Q: What does DFT (r2SCAN) give for Ba2Mg3F10 [C2/m]?
A: The rms displacement of Ba along the a axis at 298 K is 0.089 angstrom, the rms vibrational amplitude of Ba in the b direction at 298 K is 0.095 angstrom, the u_rms,∥c(Ba, 298 K) is 0.091 angstrom, the rms displacement of Mg along the a axis at 298 K is 0.080 angstrom, the rms vibrational amplitude of Mg in the b direction at 298 K is 0.079 angstrom and the u_rms,∥c(Mg, 298 K) is 0.088 angstrom.